VFeTlSe₃ (space group #11); r2SCAN; V quadrupolar coupling magnitude 4.00 MHz; maximum vanadium nuclear quadrupole resonance (NQR) frequency 0.842 MHz